First-principles data

Within harmonic transition-state theory on RPBE//rev-vdW-DF2, the bond scission of adsorbed C2H2 that gives CHC* and H* on ruthenium (10-15) is found to have a 200 °C forward rate constant, log10(k/s⁻¹) of 12.4, a 300 °C forward rate constant, log10(k/s⁻¹) of 12.6, a 400 °C forward rate constant, log10(k/s⁻¹) of 12.7, a lg(k_rev/s⁻¹) at 300 °C, site-normalised, unit coverages of 6.9 and a reactive sticking coefficient at 300 °C (log10) of 0.0.
the reaction CO2* → CO* + O* on Al-terminated θ-CuAl2(001) was studied in harmonic transition-state theory on RPBE//rev-vdW-DF2 (remark: the surface itself rearranges; the saddle is mainly another motion than the bond's breaking), where its 200 °C forward rate constant, log10(k/s⁻¹) equals 8.7, its 300 °C forward rate constant, log10(k/s⁻¹) equals 9.4, its 400 °C forward rate constant, log10(k/s⁻¹) equals 10.0, its lg(k_rev/s⁻¹) at 300 °C, site-normalised, unit coverages equals 4.1 and its reactive sticking coefficient at 300 °C (log10) equals -1.3.
Within harmonic transition-state theory on r2SCAN+rVV10//rev-vdW-DF2, the reaction CH3C(C)C(CH)CH3* → CH3C(C)CCH3* + CH* on Ru/Si-terminated CsCl-type RuSi(110) (remark: the same calculation in rev-vdW-DF2 missed its lab check on barriers) is found to have a 200 °C forward rate constant, log10(k/s⁻¹) of -2.0, a 300 °C forward rate constant, log10(k/s⁻¹) of 0.8, a 400 °C forward rate constant, log10(k/s⁻¹) of 2.7 and a lg(k_rev/s⁻¹) at 300 °C, site-normalised, unit coverages of 4.5.
Within harmonic transition-state theory on r2SCAN+rVV10//rev-vdW-DF2, the elementary step *OH → *H + *O on the Si-terminated (10-12) surface of NbSi2 (remark: the same calculation in rev-vdW-DF2 missed its lab check on barriers) is found to have a 200 °C forward rate constant, log10(k/s⁻¹) of 3.9, a 300 °C forward rate constant, log10(k/s⁻¹) of 5.5 and a 400 °C forward rate constant, log10(k/s⁻¹) of 6.6.
SiH2I(ads) → SiH2(ads) + I(ads) on Ni-terminated δ-Ni2Si(100) (axes b < a < c) was studied in harmonic transition-state theory on rev-vdW-DF2 (remark: this method missed its lab check on barriers; a pose with a barely broken bond is lower), where its 200 °C forward rate constant, log10(k/s⁻¹) equals 8.7, its 300 °C forward rate constant, log10(k/s⁻¹) equals 9.5 and its 400 °C forward rate constant, log10(k/s⁻¹) equals 10.0.
Within harmonic transition-state theory on rev-vdW-DF2, the formation of MoO2(NH3)Br* and Br* from MoO2(NH3)Br2* on the Mo/N-terminated β-Mo2N(001) slab (remark: this method missed its lab check on barriers; further bonds break past the saddle) is found to have a 200 °C forward rate constant, log10(k/s⁻¹) of 8.3, a 300 °C forward rate constant, log10(k/s⁻¹) of 9.2, a 400 °C forward rate constant, log10(k/s⁻¹) of 9.8 and a lg(k_rev/s⁻¹) at 300 °C, site-normalised, unit coverages of 8.3.
Within harmonic transition-state theory on optB88-vdW//rev-vdW-DF2, splitting of chemisorbed CHOH into adsorbed HCO and a hydrogen adatom on Si-terminated NiSi2(111) (remark: the same calculation in rev-vdW-DF2 missed its lab check on barriers) is found to have a 200 °C forward rate constant, log10(k/s⁻¹) of 10.4, a 300 °C forward rate constant, log10(k/s⁻¹) of 10.9, a 400 °C forward rate constant, log10(k/s⁻¹) of 11.2 and a lg(k_rev/s⁻¹) at 300 °C, site-normalised, unit coverages of 5.5.
the reaction SiH4* + Cl* → SiH3* + HCl* on Mo/Si-terminated tetragonal MoSi2(110) was studied in harmonic transition-state theory on rev-vdW-DF2 (remark: this method missed its lab check on barriers), where its log10 k_fwd (s⁻¹ per site, unit coverages) at 200 °C equals 0.2, its log10 k_fwd (s⁻¹ per site, unit coverages) at 300 °C equals 2.4, its log10 k_fwd (s⁻¹ per site, unit coverages) at 400 °C equals 3.9 and its lg(k_rev/s⁻¹) at 300 °C, site-normalised, unit coverages equals 12.7.
Within harmonic transition-state theory on optB88-vdW//rev-vdW-DF2, Al(CH3)(ads) → Al(ads) + CH3(ads) on Mo(110) (remark: the same calculation in rev-vdW-DF2 missed its lab check on barriers; the saddle is mainly another motion than the bond's breaking) is found to have a 200 °C forward rate constant, log10(k/s⁻¹) of 3.9, a 300 °C forward rate constant, log10(k/s⁻¹) of 5.2, a 400 °C forward rate constant, log10(k/s⁻¹) of 6.1 and a lg(k_rev/s⁻¹) at 300 °C, site-normalised, unit coverages of 6.4.
dissociation of adsorbed cyclo[CH(O)CH2CH2CHCHCH] into cyclo[CCHCH(O)CH2CH2CH]* and H* on W(110) was studied in harmonic transition-state theory on optB88-vdW//rev-vdW-DF2 (remark: the same calculation in rev-vdW-DF2 missed its lab check on barriers), where its 200 °C forward rate constant, log10(k/s⁻¹) equals 9.4, its 300 °C forward rate constant, log10(k/s⁻¹) equals 10.1, its 400 °C forward rate constant, log10(k/s⁻¹) equals 10.6 and its lg(k_rev/s⁻¹) at 300 °C, site-normalised, unit coverages equals 4.4.
the bond scission of adsorbed BF3 that gives BF2* and F* on iridium (211) was studied in harmonic transition-state theory on rev-vdW-DF2 (remark: this method missed its lab check on barriers), where its 200 °C forward rate constant, log10(k/s⁻¹) equals 8.2, its 300 °C forward rate constant, log10(k/s⁻¹) equals 8.8, its 400 °C forward rate constant, log10(k/s⁻¹) equals 9.2, its lg(k_rev/s⁻¹) at 300 °C, site-normalised, unit coverages equals 9.8 and its reactive sticking coefficient at 300 °C (log10) equals -4.0.
the dissociation of adsorbed CH3CHCH2 into adsorbed CH3CCH2 and H on the N/Ti-terminated TiN(100) surface was studied in harmonic transition-state theory on optB88-vdW//rev-vdW-DF2 (remark: the same calculation in rev-vdW-DF2 missed its lab check on barriers), where its 200 °C forward rate constant, log10(k/s⁻¹) equals -2.4, its 300 °C forward rate constant, log10(k/s⁻¹) equals 0.2, its 400 °C forward rate constant, log10(k/s⁻¹) equals 2.0, its lg(k_rev/s⁻¹) at 300 °C, site-normalised, unit coverages equals 7.2 and its reactive sticking coefficient at 300 °C (log10) equals -11.2.